Calculated properties

Task: estimate the DFT (PBEsol) result for ZnTe in F-43m.
Answer: diagonal element of the isotropic on-site force-constant matrix of Te 7.6 eV/Å²